Relaxed structures from a DFT study of a Si dangling bond (backed by three O) near the interface of SiO2 on Si(001)

They can include metastable forms and reference structures, such as a clean host or a free molecule. Learned potentials proposed many of the starting structures, and made any amorphous part.

A reaction's end (H8NO86Si166, net moment 1 μB), relaxed in r2SCAN:
261
Lattice="12.1738 0 0 0 12.1738 0 -0.3008 0.1299 29.8115" pbc="T T T"
O 5.977 6.072 0.099
Si 9.354 11.25 0.121
O 3.808 1.394 0.2
Si 2.462 8.952 0.43
O 10.416 10.093 0.485
Si 2.261 0.925 0.551
Si 11.731 7.683 0.638
Si 7.11 10.569 0.638
Si 5.286 1.923 0.701
Si 11.907 3.909 0.738
Si 4.492 5.556 0.653
Si 7.46 6.619 0.685
Si 9.558 3.289 0.898
O 9.874 0.319 0.998
Si 2.319 10.986 1.695
Si 3.518 7.339 1.838
Si 6.109 0.083 1.931
Si 7.2 8.591 1.94
Si 10.908 9.434 1.932
Si 1.116 2.435 1.956
Si 8.413 4.966 2.044
Si 12.101 5.87 1.984
Si 4.822 3.735 2.076
Si 9.658 1.397 2.219
Si 0.51 10.418 3.174
Si 4.171 11.562 3.156
Si 2.918 3.139 3.322
Si 1.76 6.639 3.266
Si 5.325 8.009 3.252
Si 9.038 9.093 3.337
Si 7.804 0.689 3.438
Si 6.642 4.284 3.419
Si 10.248 5.555 3.393
Si 11.577 1.782 3.453
Si 3.542 1.22 4.573
Si 1.119 8.547 4.551
Si 4.748 9.803 4.64
Si 10.874 3.676 4.701
Si 2.359 4.915 4.73
Si 5.989 6.178 4.654
Si 8.436 10.961 4.677
Si 12.119 12.111 4.731
Si 7.202 2.48 4.797
Si 9.646 7.342 4.767
Si 1.774 0.609 6.027
Si 5.329 1.832 6.031
Si 4.195 5.527 6.048
Si 11.516 7.969 6.028
Si 2.925 9.153 5.981
Si 6.59 10.366 6.022
Si 9.06 3.071 6.088
Si 0.517 4.302 6.057
Si 7.796 6.732 6.071
Si 10.255 11.555 6.056
Si 9.661 1.226 7.407
Si 1.136 2.451 7.38
Si 4.769 3.674 7.388
Si 8.422 4.9 7.423
Si 12.092 6.133 7.399
Si 3.559 7.351 7.384
Si 7.196 8.556 7.416
Si 10.87 9.753 7.427
Si 2.35 10.963 7.386
Si 5.981 12.192 7.387
Si 7.815 0.634 8.746
Si 11.485 1.854 8.756
Si 2.95 3.074 8.751
Si 6.591 4.268 8.766
Si 10.262 5.518 8.761
Si 1.743 6.723 8.755
Si 5.379 7.932 8.774
Si 9.033 9.14 8.78
Si 0.523 10.39 8.766
Si 4.164 11.568 8.754
Si -0.084 0.047 10.129
Si 3.553 1.239 10.104
Si 7.223 2.454 10.127
Si 10.887 3.688 10.119
Si 2.359 4.896 10.122
Si 5.975 6.087 10.144
Si 9.626 7.301 10.148
Si 1.111 8.544 10.103
Si 4.773 9.759 10.126
Si 8.426 10.99 10.112
Si 1.737 0.655 11.492
Si 5.382 1.837 11.457
Si 9.052 3.096 11.478
Si 0.555 4.271 11.484
Si 4.156 5.488 11.53
Si 7.801 6.673 11.519
Si 11.468 7.92 11.469
Si 2.937 9.131 11.453
Si 6.599 10.386 11.47
Si 10.25 11.615 11.466
Si 9.671 1.286 12.83
Si -0.047 6.096 12.823
Si 7.172 8.54 12.801
Si 10.821 9.758 12.786
Si 2.318 10.953 12.78
Si 5.987 12.212 12.835
Si 1.172 2.476 12.905
Si 4.79 3.628 12.855
Si 8.434 4.861 12.928
Si 3.518 7.339 12.865
Si 8.977 9.184 14.138
Si 0.489 10.318 14.114
Si 4.129 11.539 14.143
Si 7.822 0.728 14.171
Si 11.485 1.889 14.229
Si 10.342 5.507 14.204
Si 5.356 7.971 14.183
Si 3.036 2.998 14.304
Si 6.559 4.22 14.283
Si 1.725 6.685 14.267
Si -0.115 12.144 15.448
Si 5.965 6.156 15.503
Si 9.707 7.393 15.465
Si 8.362 11.05 15.457
Si 3.572 1.082 15.645
Si 10.899 3.698 15.642
Si 2.491 4.879 15.617
Si 1.038 8.534 15.579
Si 4.758 9.777 15.576
Si 7.14 2.382 15.74
Si 7.927 6.572 16.673
Si 10.265 11.426 16.748
Si 1.765 0.076 16.827
Si 2.817 9.339 16.839
Si 6.433 10.912 16.796
Si 8.863 3.537 16.887
Si 0.659 4.3 16.917
Si 11.239 8.463 16.908
Si 5.538 1.034 16.984
Si 4.294 5.57 17.031
O 8.258 5.043 17.166
O 10.738 9.958 17.322
O 2.279 10.787 17.438
O 0.383 5.749 17.619
H 4.786 4.375 17.784
H 10.017 0.139 17.919
O 7.824 7.596 17.95
O 1.011 3.322 18.198
O 3.058 8.444 18.224
O 6.874 10.151 18.208
O 1.288 0.717 18.27
O 9.199 3.073 18.434
O 11.355 7.836 18.425
Si 4.138 7.3 18.666
Si 11.666 6.315 18.829
Si 7.022 8.665 18.838
O 10.309 5.465 18.96
O 5.524 8.076 19.027
Si 1.581 2.093 19.051
Si 4.618 1.381 19.161
O 3.191 2.196 19.263
H 1.979 10.745 19.44
Si 9.645 4.132 19.578
O 4.321 12.035 19.795
O 5.619 2.137 20.19
O 0.326 6.242 20.198
O 3.696 6.723 20.163
O 7.838 8.811 20.231
O 0.792 1.939 20.472
O 10.778 3.422 20.46
O 8.397 4.599 20.468
N 1.957 10.844 20.47
H 1.21 11.51 20.673
O 6.066 5.708 20.794
H 1.707 9.921 20.876
H 2.438 7.775 20.972
O 7.991 1.473 21.093
O 8.731 11.154 21.137
Si 3.584 11.417 21.079
O 10.595 0.882 21.155
Si 11.534 2.218 21.183
Si 4.711 6.347 21.396
Si 6.539 2.032 21.513
Si 7.26 4.913 21.54
O 1.676 8.122 21.471
Si 8.126 9.709 21.54
Si 0.507 6.983 21.608
Si 9.108 0.453 21.664
O 4.21 10.086 21.692
O 11.338 7.752 22.034
O 6.7 3.512 22.144
O 3.305 0.342 22.21
O 5.072 7.697 22.204
O 4.001 5.245 22.333
O 6.717 9.851 22.317
O 5.819 1.056 22.61
O 9.181 9.054 22.554
Si 5.259 9.244 22.612
O 11.784 2.685 22.71
O 0.856 5.808 22.651
O 7.755 5.846 22.771
Si 4.312 1.147 23.222
O 3.868 2.687 23.166
O 9.935 4.561 23.177
Si 10.393 8.259 23.236
O 9.027 0.551 23.278
Si 3.86 4.237 23.592
Si 10.993 3.535 23.842
Si 8.943 5.651 23.857
O 9.767 7.022 24.075
Si 1.082 5.365 24.182
O 11.297 9.157 24.241
O 4.977 9.425 24.197
O 2.433 4.508 24.281
O 11.307 0.244 24.453
Si 9.857 0.945 24.603
O 4.226 0.445 24.675
O -0.116 4.397 24.695
O 5.026 4.504 24.686
O 10.119 2.533 24.753
O 1.693 11.978 24.975
O 1.163 6.702 25.058
O 4.794 7.05 25.123
O 8.384 5.124 25.266
Si 5.428 8.498 25.465
O 7.054 8.492 25.6
Si 0.215 12.165 25.619
Si 3.079 12.275 25.779
O 9.08 0.451 25.901
Si 4.932 5.619 25.864
Si 11.17 9.384 25.857
O 9.574 9.417 26.083
O -0.264 10.764 26.314
Si 1.118 7.396 26.518
O 2.253 8.549 26.528
O 0.314 1.331 26.56
Si 8.061 9.268 26.623
O 2.904 1.406 26.724
Si 7.744 5.083 26.749
O 6.272 5.752 26.741
O 11.856 8.145 26.655
O 3.328 11.012 26.742
O 3.654 5.262 26.76
O 7.45 10.761 26.788
O 4.815 8.969 26.887
O 7.448 3.561 27.179
Si 8.275 12.098 27.185
Si 3.329 9.488 27.287
Si 1.554 1.936 27.469
O 1.744 3.557 27.61
O 1.378 6.217 27.613
O 7.268 1.045 27.739
Si 2.471 5.012 27.828
O 8.725 5.893 27.752
O 8.158 8.479 28.023
Si 7.278 2.521 28.404
O 9.313 11.714 28.358
Si 8.733 7.161 28.804
O 1.269 1.206 28.882
O 3.031 9.393 28.868
H -0.169 4.273 29.138
O 5.882 2.608 29.232
H 6.034 10.487 29.197
O 8.556 2.805 29.34
O 3.168 5.154 29.277
O 10.268 7.437 29.314
O 0.671 8.46 29.807

A reaction's end (H8NO86Si166, net moment 1 μB), relaxed in r2SCAN:
261
Lattice="12.1738 0 0 0 12.1738 0 -0.3008 0.1299 29.8115" pbc="T T T"
O 0.968 8.328 0.017
O 5.973 6.073 0.116
Si 9.361 11.252 0.127
O 3.81 1.391 0.227
Si 2.462 8.952 0.421
O 10.417 10.089 0.491
Si 2.259 0.926 0.555
Si 11.73 7.679 0.649
Si 7.115 10.569 0.642
Si 5.289 1.923 0.712
Si 11.908 3.912 0.745
Si 4.484 5.555 0.653
Si 7.461 6.619 0.685
Si 9.56 3.286 0.906
O 9.881 0.305 1.031
Si 2.322 10.985 1.696
Si 3.518 7.343 1.84
Si 6.113 0.082 1.938
Si 7.203 8.592 1.945
Si 10.907 9.434 1.938
Si 1.114 2.437 1.963
Si 8.413 4.968 2.049
Si 12.102 5.87 1.999
Si 4.821 3.739 2.084
Si 9.661 1.398 2.234
Si 0.512 10.421 3.178
Si 4.172 11.564 3.162
Si 2.917 3.144 3.329
Si 1.764 6.644 3.275
Si 5.325 8.013 3.256
Si 9.038 9.097 3.345
Si 7.802 0.693 3.448
Si 6.641 4.288 3.425
Si 10.245 5.559 3.401
Si 11.579 1.788 3.465
Si 3.542 1.224 4.577
Si 1.121 8.553 4.557
Si 4.748 9.807 4.644
Si 10.872 3.684 4.709
Si 2.361 4.921 4.738
Si 5.989 6.183 4.657
Si 8.438 10.966 4.684
Si 12.121 12.114 4.737
Si 7.201 2.486 4.804
Si 9.648 7.348 4.774
Si 1.775 0.614 6.033
Si 5.327 1.839 6.036
Si 11.517 7.976 6.034
Si 2.925 9.161 5.987
Si 6.59 10.374 6.026
Si 9.06 3.078 6.094
Si 0.516 4.311 6.062
Si 4.197 5.533 6.055
Si 7.796 6.741 6.075
Si 10.257 11.562 6.062
Si 9.663 1.234 7.413
Si 1.136 2.459 7.384
Si 4.77 3.681 7.398
Si 8.423 4.909 7.429
Si 12.094 6.141 7.406
Si 3.559 7.359 7.394
Si 7.198 8.565 7.425
Si 10.872 9.761 7.434
Si 2.35 10.97 7.396
Si 5.979 12.199 7.394
Si 7.815 0.643 8.748
Si 11.487 1.863 8.76
Si 2.948 3.083 8.756
Si 6.592 4.278 8.774
Si 10.264 5.528 8.765
Si 1.745 6.732 8.765
Si 5.38 7.946 8.782
Si 9.035 9.15 8.788
Si 0.523 10.399 8.774
Si 4.163 11.579 8.763
Si -0.085 0.058 10.135
Si 3.551 1.25 10.109
Si 7.224 2.463 10.128
Si 10.888 3.698 10.123
Si 2.362 4.904 10.128
Si 5.976 6.1 10.146
Si 1.114 8.554 10.111
Si 4.773 9.771 10.133
Si 8.426 11.002 10.117
Si 9.63 7.31 10.152
Si 1.735 0.665 11.502
Si 5.381 1.852 11.46
Si 9.052 3.106 11.482
Si 0.557 4.282 11.491
Si 4.158 5.504 11.534
Si 7.805 6.683 11.521
Si 11.469 7.933 11.478
Si 2.937 9.145 11.463
Si 6.598 10.402 11.476
Si 10.248 11.632 11.474
Si 5.982 0.056 12.842
Si 9.668 1.302 12.841
Si -0.043 6.107 12.831
Si 7.177 8.553 12.8
Si 10.821 9.774 12.79
Si 2.319 10.966 12.793
Si 1.174 2.488 12.912
Si 4.798 3.647 12.861
Si 8.431 4.867 12.932
Si 3.519 7.354 12.874
Si 8.974 9.204 14.135
Si 0.486 10.331 14.12
Si 7.813 0.753 14.177
Si 11.483 1.906 14.236
Si 10.34 5.513 14.198
Si 5.366 7.981 14.181
Si 4.131 11.561 14.151
Si 3.042 3.025 14.298
Si 6.565 4.23 14.297
Si 1.723 6.709 14.277
Si 9.702 7.403 15.443
Si 5.964 6.168 15.512
Si 8.351 11.073 15.454
Si -0.112 12.16 15.454
Si 3.588 1.121 15.641
Si 2.498 4.899 15.62
Si 1.032 8.554 15.598
Si 4.769 9.785 15.562
Si 10.906 3.719 15.656
Si 7.132 2.394 15.767
Si 7.933 6.591 16.673
Si 10.258 11.439 16.747
Si 1.781 0.125 16.821
Si 2.831 9.36 16.834
Si 6.427 10.929 16.803
Si 8.87 3.551 16.906
Si 0.67 4.333 16.935
Si 11.217 8.458 16.909
Si 5.523 1.052 17.031
Si 4.299 5.57 17.045
O 8.279 5.064 17.157
O 10.684 9.949 17.281
O 2.365 10.852 17.311
O 0.403 5.792 17.615
H 4.794 4.339 17.732
H 10.016 0.146 17.921
O 7.844 7.626 17.933
O 1.286 0.76 18.246
O 1.016 3.349 18.196
O 3.081 8.42 18.165
O 6.878 10.16 18.198
O 9.196 3.079 18.445
O 11.252 7.807 18.41
Si 4.142 7.301 18.681
Si 7.026 8.677 18.84
H 0.735 9.551 18.834
Si 11.684 6.324 18.85
O 10.372 5.413 18.982
O 5.537 8.07 18.996
Si 1.583 2.117 19.067
Si 4.581 1.351 19.235
O 3.192 2.239 19.258
Si 9.645 4.121 19.612
O 4.239 12.034 19.812
H 1.342 11.357 19.947
O 5.616 2.108 20.228
O 0.391 6.322 20.187
O 3.701 6.732 20.164
O 7.832 8.817 20.231
O 8.384 4.65 20.444
O 0.78 1.999 20.468
O 10.723 3.391 20.529
N 1.919 10.85 20.596
O 6.058 5.74 20.817
O 8.018 1.492 21.098
H 2.382 7.964 21.101
O 8.704 11.154 21.137
Si 3.425 11.386 21.085
O 10.604 0.852 21.166
Si 11.532 2.192 21.212
H 1.404 10.193 21.161
Si 4.694 6.373 21.419
Si 6.561 2.032 21.539
Si 7.258 4.937 21.541
Si 8.117 9.705 21.553
Si 9.112 0.443 21.668
Si 0.52 6.922 21.677
O 4.209 10.127 21.736
O 1.69 8.034 21.769
O 6.719 3.529 22.134
O 11.306 7.633 22.078
O 3.382 0.373 22.225
O 5.05 7.716 22.232
O 3.997 5.253 22.349
O 6.725 9.823 22.35
O 9.203 9.047 22.534
Si 5.233 9.275 22.625
O 5.897 1.081 22.68
O 11.775 2.654 22.743
O 0.784 5.66 22.652
O 7.773 5.849 22.778
Si 4.363 1.14 23.235
O 3.926 2.691 23.196
O 9.967 4.581 23.22
Si 10.384 8.236 23.246
O 9.025 0.529 23.284
Si 3.884 4.236 23.605
Si 10.995 3.516 23.871
Si 8.946 5.654 23.877
O 9.725 7.044 24.131
Si 1.079 5.3 24.193
O 11.292 9.148 24.237
O 4.986 9.44 24.226
O 2.457 4.492 24.311
O 11.3 0.241 24.472
Si 9.847 0.934 24.606
O 4.262 0.456 24.709
O 5.05 4.523 24.699
O 10.089 2.524 24.765
O -0.095 4.326 24.756
O 1.145 6.668 25.035
O 1.705 11.999 24.974
O 4.799 7.059 25.155
O 8.375 5.109 25.278
Si 5.437 8.509 25.477
O 7.064 8.488 25.622
Si 0.226 12.162 25.615
Si 11.183 9.381 25.848
Si 3.094 12.279 25.775
O 9.066 0.443 25.909
Si 4.944 5.626 25.88
O 9.59 9.429 26.108
O -0.238 10.754 26.309
Si 1.123 7.377 26.487
O 2.267 8.521 26.513
O 0.315 1.322 26.574
O 11.868 8.137 26.647
Si 8.075 9.264 26.633
O 2.912 1.396 26.749
O 3.311 11.006 26.743
Si 7.743 5.077 26.758
O 3.673 5.252 26.784
O 6.277 5.753 26.773
O 7.455 10.751 26.826
O 4.824 8.976 26.907
O 7.45 3.555 27.198
Si 8.275 12.095 27.194
Si 3.325 9.481 27.271
Si 1.557 1.929 27.47
O 1.746 3.55 27.629
O 1.38 6.208 27.599
O 7.264 1.035 27.764
Si 2.472 5.007 27.826
O 8.732 5.876 27.769
O 8.174 8.475 28.038
Si 7.278 2.514 28.415
O 9.32 11.732 28.374
Si 8.738 7.152 28.804
O 1.266 1.212 28.897
O 3.015 9.385 28.859
H -0.165 4.282 29.148
H 6.029 10.483 29.209
O 5.886 2.61 29.253
O 3.152 5.158 29.291
O 10.268 7.42 29.336
O 8.556 2.792 29.36

A reaction's end (H8NO86Si166, net moment 1 μB), relaxed in r2SCAN:
261
Lattice="12.1738 0 0 0 12.1738 0 -0.3008 0.1299 29.8115" pbc="T T T"
O 0.968 8.328 0
O 5.968 6.072 0.098
Si 9.358 11.25 0.106
O 3.805 1.39 0.208
Si 2.462 8.953 0.408
Si 2.257 0.922 0.541
O 10.416 10.089 0.474
Si 4.48 5.553 0.635
Si 11.73 7.678 0.631
Si 7.112 10.567 0.623
Si 5.285 1.924 0.691
Si 11.903 3.91 0.728
Si 7.457 6.619 0.666
Si 9.555 3.284 0.89
O 9.876 0.305 1.009
Si 2.318 10.983 1.685
Si 3.515 7.34 1.824
Si 6.109 0.081 1.918
Si 1.111 2.436 1.946
Si 7.199 8.59 1.927
Si 10.905 9.433 1.92
Si 8.409 4.967 2.03
Si 12.099 5.869 1.981
Si 4.818 3.737 2.066
Si 9.657 1.395 2.215
Si 4.17 11.563 3.145
Si 5.321 8.011 3.239
Si 0.508 10.42 3.164
Si 2.914 3.143 3.312
Si 1.76 6.642 3.259
Si 9.035 9.095 3.326
Si 7.798 0.691 3.429
Si 11.576 1.785 3.446
Si 6.638 4.286 3.407
Si 10.242 5.557 3.382
Si 1.117 8.551 4.541
Si 3.538 1.223 4.56
Si 5.985 6.181 4.64
Si 4.745 9.806 4.627
Si 10.868 3.681 4.69
Si 2.357 4.919 4.721
Si 8.434 10.963 4.666
Si 12.117 12.112 4.722
Si 7.197 2.483 4.785
Si 9.644 7.345 4.756
Si 1.771 0.612 6.016
Si 5.323 1.838 6.018
Si 0.511 4.309 6.044
Si 4.193 5.532 6.037
Si 11.512 7.974 6.017
Si 2.921 9.16 5.971
Si 6.586 10.372 6.01
Si 10.251 11.56 6.045
Si 9.055 3.075 6.076
Si 7.792 6.739 6.057
Si 9.657 1.232 7.396
Si 1.131 2.458 7.367
Si 4.765 3.68 7.38
Si 8.417 4.905 7.411
Si 12.089 6.138 7.389
Si 3.556 7.357 7.377
Si 7.193 8.562 7.408
Si 10.866 9.758 7.416
Si 2.346 10.969 7.379
Si 5.974 12.198 7.377
Si 7.809 0.643 8.733
Si 11.481 1.86 8.741
Si 2.944 3.083 8.738
Si 10.256 5.525 8.747
Si 1.74 6.729 8.746
Si 4.16 11.576 8.746
Si 6.587 4.276 8.757
Si 5.376 7.943 8.767
Si 9.029 9.148 8.771
Si 0.517 10.397 8.756
Si -0.091 0.056 10.116
Si 3.547 1.25 10.091
Si 7.217 2.463 10.114
Si 10.882 3.695 10.104
Si 2.357 4.903 10.111
Si 5.971 6.096 10.132
Si 9.62 7.308 10.134
Si 1.108 8.552 10.091
Si 4.771 9.769 10.117
Si 8.419 11.001 10.099
Si 5.375 1.85 11.447
Si 2.932 9.139 11.441
Si 1.73 0.665 11.479
Si 9.046 3.108 11.466
Si 0.55 4.282 11.47
Si 4.154 5.497 11.521
Si 7.797 6.683 11.509
Si 11.462 7.93 11.455
Si 6.595 10.401 11.463
Si 10.241 11.631 11.455
Si 5.98 0.055 12.831
Si 9.659 1.303 12.823
Si -0.054 6.106 12.81
Si 7.169 8.553 12.79
Si 10.812 9.77 12.766
Si 2.315 10.964 12.765
Si 1.169 2.488 12.889
Si 4.79 3.64 12.854
Si 8.427 4.869 12.92
Si 3.514 7.35 12.855
Si 8.972 9.202 14.122
Si 0.481 10.327 14.084
Si 4.122 11.553 14.131
Si 7.81 0.756 14.169
Si 11.476 1.912 14.209
Si 10.335 5.521 14.19
Si 1.717 6.696 14.25
Si 5.354 7.982 14.17
Si 3.028 3.015 14.29
Si 6.563 4.229 14.285
Si 9.699 7.41 15.446
Si 8.348 11.069 15.44
Si -0.122 12.159 15.409
Si 5.959 6.167 15.494
Si 3.571 1.1 15.628
Si 10.904 3.721 15.637
Si 2.485 4.893 15.607
Si 1.03 8.548 15.554
Si 4.753 9.787 15.557
Si 7.134 2.4 15.765
Si 7.92 6.603 16.664
Si 10.261 11.448 16.719
Si 1.749 0.105 16.799
Si 2.806 9.352 16.821
Si 6.42 10.931 16.784
Si 8.878 3.569 16.901
Si 0.658 4.333 16.933
Si 11.235 8.472 16.891
Si 5.514 1.047 17.005
Si 4.284 5.586 17.017
O 8.284 5.081 17.151
O 10.728 9.973 17.262
O 2.275 10.816 17.343
O 0.376 5.791 17.601
H 4.772 4.359 17.718
H 10.021 0.165 17.885
O 7.813 7.637 17.922
O 1.231 0.768 18.198
O 1.003 3.357 18.201
O 3.033 8.43 18.169
O 6.864 10.174 18.185
O 9.243 3.128 18.438
O 11.344 7.866 18.405
Si 4.108 7.302 18.665
Si 6.992 8.688 18.828
Si 11.72 6.37 18.861
Si 1.556 2.098 19.044
O 10.378 5.501 19.038
O 5.497 8.098 18.969
Si 4.564 1.329 19.201
O 3.166 2.196 19.229
Si 9.665 4.174 19.615
H 1.725 10.668 19.668
O 4.24 12.005 19.788
O 3.708 6.648 20.102
O 5.587 2.103 20.192
O 0.47 6.384 20.165
O 7.802 8.829 20.215
O 8.383 4.643 20.449
O 0.765 1.965 20.454
O 10.751 3.428 20.515
N 1.903 10.767 20.66
O 6.051 5.73 20.806
O 10.576 0.873 21.14
O 7.98 1.477 21.068
O 8.697 11.154 21.14
H 1.121 11.254 21.079
Si 3.448 11.372 21.079
Si 11.519 2.203 21.192
Si 4.668 6.362 21.383
H 1.798 8.911 21.403
Si 6.525 2.022 21.507
Si 7.24 4.927 21.532
Si 8.129 9.693 21.545
Si 9.088 0.453 21.652
Si 0.606 6.982 21.66
O 4.312 10.162 21.696
O 1.809 8.031 21.834
O 11.347 7.639 22.028
O 6.695 3.512 22.113
O 3.304 0.348 22.213
O 5.047 7.708 22.186
O 3.994 5.244 22.336
O 6.77 9.774 22.397
O 9.248 9.035 22.48
O 5.839 1.055 22.624
O 0.865 5.706 22.619
Si 5.259 9.249 22.61
O 11.773 2.644 22.727
O 7.754 5.831 22.777
Si 4.316 1.127 23.204
O 3.891 2.679 23.164
O 9.95 4.558 23.186
Si 10.42 8.22 23.2
O 9.012 0.569 23.267
Si 3.875 4.226 23.584
Si 10.997 3.52 23.848
H 2.103 9.572 23.85
Si 8.948 5.645 23.852
O 9.749 7.027 24.077
Si 1.099 5.321 24.162
O 11.306 9.133 24.213
O 4.977 9.415 24.206
O 2.458 4.484 24.308
O 11.282 0.232 24.456
Si 9.84 0.948 24.593
O 4.234 0.446 24.678
O -0.096 4.36 24.704
O 5.045 4.497 24.681
O 10.112 2.531 24.768
O 1.159 6.676 25.024
O 1.683 12.005 24.956
O 4.793 7.039 25.144
O 8.396 5.115 25.267
Si 5.428 8.491 25.461
O 7.055 8.473 25.608
Si 0.207 12.155 25.604
Si 11.179 9.366 25.822
Si 3.076 12.272 25.756
O 9.053 0.455 25.892
Si 4.941 5.602 25.862
O 9.584 9.415 26.07
O -0.25 10.742 26.29
Si 1.117 7.369 26.479
O 2.257 8.514 26.526
O 0.299 1.312 26.566
O 11.859 8.125 26.631
Si 8.072 9.256 26.607
O 2.899 1.387 26.731
Si 7.75 5.067 26.74
O 3.3 10.998 26.72
O 3.674 5.231 26.774
O 6.278 5.73 26.75
O 7.455 10.744 26.799
O 4.817 8.969 26.889
O 7.463 3.541 27.175
Si 8.269 12.091 27.176
Si 3.323 9.477 27.262
Si 1.546 1.919 27.457
O 1.738 3.538 27.619
O 1.373 6.193 27.585
O 7.256 1.025 27.755
Si 2.467 4.995 27.811
O 8.728 5.869 27.76
O 8.179 8.472 28.016
Si 7.276 2.509 28.396
O 9.317 11.726 28.352
Si 8.737 7.15 28.787
O 1.26 1.198 28.883
O 3.023 9.396 28.854
H -0.171 4.28 29.131
O 5.881 2.612 29.231
H 6.028 10.481 29.189
O 8.55 2.787 29.346
O 3.146 5.152 29.278
O 10.266 7.418 29.321
